DFT results

rev-vdW-DF2 predicts that Ru(Me-amd)2(CO)2 adsorbed on Ru(10-15) precovered with 11.8 H per nm² (1.69 nm² cell, Me-amd: N,N'-dimethylacetamidinate) (remark: an adsorbed state may be short-lived) has a r_max(C–C), adsorbate-internal bonds of 1.51 Å, a maximum Ru–C bond distance in the adsorbate of 2.02 Å and a maximum C–O bond distance in the adsorbate of 1.28 Å.